[rev-vdW-DF2//r2SCAN+rVV10] clean (111) surface of Cu2O, ligand transfer O* + SF4 → O-SF3* + F*, which hands F to a top Cu atom (originally bonded to 1 O), 1.24 nm^2 surface supercell (remark: not checked against measurements): E_ads of the reactant prior to reaction (more negative = stronger binding) = -0.85 eV, reaction energy relative to the separated reactants, at the most favorable site found = -0.78 eV
[rev-vdW-DF2//r2SCAN+rVV10] α-cristobalite SiO2(101) surface with a single-silanol density of 4.9 nm⁻², reaction O-HfCl3* + H → O-HfCl2* + HCl (ligand's removal by a hydrogen atom; following O-H* + HfCl4 → O-HfCl3* + HCl; the grafted Hf is bonded to one O and one OH of the surface), periodic surface cell, 1.63 nm² (remark: not checked against measurements): adsorption energy before reaction, E(adsorbed) − E(separated) = -0.01 eV, reaction energy with both reactants and products at infinite separation = 0.71 eV, energy of reaction from isolated reactants to isolated products, at the best site identified = 0.60 eV, E(adsorbed products) − E(separated reactants), before desorption = 0.14 eV, energy required to desorb the gaseous product = 0.57 eV